Simulation summary

Calculations on KAuO2 [Pmmm] with r2SCAN yield a ΔHf of -0.91 eV atom⁻¹.

With r2SCAN, we obtain for CrVO4 [Cmmm] a ΔHf of -2.43 eV atom⁻¹.

With r2SCAN, we obtain for celestite (SrSO4) a ΔHf of -2.42 eV atom⁻¹. Experimentally, it has a formation enthalpy of -345.3 kcal/mol (celestite, 298 K).

Calculations on tetragonal CoB [I41/amd, #141] with PBE yield a ΔHf of -0.36 eV atom⁻¹.

Calculations on tetragonal KLiMnSe2 [I-4m2, #119] with r2SCAN yield a ΔHf of -1.30 eV atom⁻¹.

With r2SCAN, we obtain for cubic Cs2SeF6 [Fm-3m, #225] (nonmagnetic calculation) a ΔHf of -2.40 eV atom⁻¹.

With r2SCAN+rVV10, we obtain for triclinic K2C7N10 [P1, #1] a ΔHf of -0.12 eV atom⁻¹.

Calculations on BaFe2Te4 [I4/m] with r2SCAN+rVV10 yield a ΔHf of -0.64 eV atom⁻¹.

With r2SCAN+rVV10, we obtain for monoclinic La2Cu4O7 [C2/m, #12] a ΔHf of -1.82 eV atom⁻¹.

Calculations on KSbCl6 [R-3] with PBE yield a ΔHf of -1.07 eV atom⁻¹.

Calculations on hexagonal TlAg6Se3 [P63/m, #176] with PBE yield a ΔHf of -0.12 eV atom⁻¹.

With r2SCAN, we obtain for Li2Ni12P7 [P-6] a ΔHf of -0.61 eV atom⁻¹.